TaMo3S7Te [P3m1], neutral Ta-on-Mo antisite (site 3 of 3), 36-atom cell; r2SCAN+rVV10; average outward relaxation of the first-neighbor shell around the defect 0.026 angstrom; displacement d_max of the most displaced host atom 0.032 angstrom
CuGa₅ [I4/mcm], neutral gallium vacancy (10-fold site), supercell of 24 atoms; r2SCAN meta-GGA; average outward relaxation of the first-neighbor shell around the defect -0.115 angstrom; displacement d_max of the most displaced host atom 0.157 angstrom
AgCuSnTe₃ [P2₁/m], neutral copper vacancy, supercell of 24 atoms; r2SCAN meta-GGA; average outward relaxation of the first-neighbor shell around the defect -0.025 angstrom
CP₃S₄Y₈ [R-3m], neutral sulfur vacancy (site 1 of 2), supercell of 32 atoms; r2SCAN meta-GGA; average outward relaxation of the first-neighbor shell around the defect 0.058 angstrom; displacement d_max of the most displaced host atom 0.059 angstrom
Fe₃Mn₂Ni₃ [P4mm], neutral manganese vacancy (next to 4 Fe and 8 Ni), supercell of 32 atoms; r2SCAN meta-GGA; average outward relaxation of the first-neighbor shell around the defect -0.053 angstrom; displacement d_max of the most displaced host atom 0.085 angstrom
Rh₃Sn₇ [Im-3m], neutral tin vacancy (7-fold site), supercell of 40 atoms; r2SCAN meta-GGA; average outward relaxation of the first-neighbor shell around the defect -0.139 angstrom; displacement d_max of the most displaced host atom 0.445 angstrom
AlIr₄La₂Sn₃ [P-4m2], neutral antisite aluminum on the iridium sublattice (site 3 of 3), supercell of 30 atoms; r2SCAN meta-GGA; average outward relaxation of the first-neighbor shell around the defect 0.068 angstrom; displacement d_max of the most displaced host atom 0.179 angstrom
Y2AuZn [Fm-3m], neutral Au-on-Zn antisite, 32-atom cell; r2SCAN meta-GGA; average outward relaxation of the first-neighbor shell around the defect -0.017 angstrom; displacement d_max of the most displaced host atom 0.079 angstrom
MgSc2In [Pmmm], neutral Sc vacancy, 32-atom cell; r2SCAN meta-GGA; average outward relaxation of the first-neighbor shell around the defect -0.041 angstrom; displacement d_max of the most displaced host atom 0.216 angstrom
Mn₃Rb₂Se₄ [Ibam], neutral manganese vacancy (site 2 of 2), supercell of 36 atoms; r2SCAN meta-GGA (remark: not the ground state); average outward relaxation of the first-neighbor shell around the defect 0.200 angstrom; displacement d_max of the most displaced host atom 0.311 angstrom
Fe₄MnW [F-43m], neutral iron vacancy, supercell of 24 atoms; r2SCAN meta-GGA; average outward relaxation of the first-neighbor shell around the defect -0.166 angstrom; displacement d_max of the most displaced host atom 0.217 angstrom
ordered W₀.₅Mo₀.₅Ru₃ [P-3m1], neutral antisite molybdenum on the ruthenium sublattice (next to 3 Mo, 8 Ru and 1 W), supercell of 48 atoms; r2SCAN meta-GGA; average outward relaxation of the first-neighbor shell around the defect 0.022 angstrom; displacement d_max of the most displaced host atom 0.110 angstrom
PdAuSnBi [P3m1], neutral Au-on-Pd antisite, 36-atom cell; r2SCAN meta-GGA; average outward relaxation of the first-neighbor shell around the defect 0.064 angstrom; displacement d_max of the most displaced host atom 0.084 angstrom
Sn4GeTe5 [C2/m], neutral Sn vacancy (site 2 of 2), 30-atom cell; r2SCAN meta-GGA; average outward relaxation of the first-neighbor shell around the defect -0.001 angstrom; displacement d_max of the most displaced host atom 0.302 angstrom
Au₇CuSn₈ [P-3m1], neutral antisite gold on the tin sublattice (site 3 of 4), supercell of 48 atoms; r2SCAN meta-GGA; average outward relaxation of the first-neighbor shell around the defect -0.015 angstrom; displacement d_max of the most displaced host atom 0.058 angstrom
CuO₄Ru [Pnc2], neutral antisite copper on the ruthenium sublattice, supercell of 24 atoms; r2SCAN meta-GGA; average outward relaxation of the first-neighbor shell around the defect 0.061 angstrom; displacement d_max of the most displaced host atom 0.134 angstrom
Si₇Sn₅ [Pmm2], neutral silicon vacancy (site 3 of 7), supercell of 24 atoms; r2SCAN meta-GGA; average outward relaxation of the first-neighbor shell around the defect -0.153 angstrom; displacement d_max of the most displaced host atom 0.313 angstrom
AgPt₆Zr [P4/mmm], neutral platinum vacancy (next to 4 Ag and 8 Pt), supercell of 32 atoms; r2SCAN meta-GGA; average outward relaxation of the first-neighbor shell around the defect -0.038 angstrom; displacement d_max of the most displaced host atom 0.144 angstrom
AgSn₅Sr₂ [I4mm], neutral tin vacancy (8-fold site), supercell of 32 atoms; r2SCAN meta-GGA; average outward relaxation of the first-neighbor shell around the defect -0.106 angstrom; displacement d_max of the most displaced host atom 0.288 angstrom
Na2TlBiI6 [R3], neutral Na vacancy (site 2 of 2), 30-atom cell; r2SCAN meta-GGA; average outward relaxation of the first-neighbor shell around the defect 0.008 angstrom; displacement d_max of the most displaced host atom 0.218 angstrom
AuNbRu [Cmcm], neutral niobium vacancy, supercell of 36 atoms; r2SCAN meta-GGA; average outward relaxation of the first-neighbor shell around the defect -0.015 angstrom; displacement d_max of the most displaced host atom 0.097 angstrom
CaIn2Bi [P4/mmm], neutral In vacancy, 32-atom cell; r2SCAN meta-GGA; average outward relaxation of the first-neighbor shell around the defect -0.035 angstrom; displacement d_max of the most displaced host atom 0.130 angstrom
Sc3Ir2NiSn3 [P31m], neutral Sn vacancy, 27-atom cell; r2SCAN meta-GGA; average outward relaxation of the first-neighbor shell around the defect 0.069 angstrom; displacement d_max of the most displaced host atom 0.126 angstrom
Nb4AuSiC2 [P-6m2], neutral C vacancy, 32-atom cell; r2SCAN meta-GGA; average outward relaxation of the first-neighbor shell around the defect 0.001 angstrom; displacement d_max of the most displaced host atom 0.049 angstrom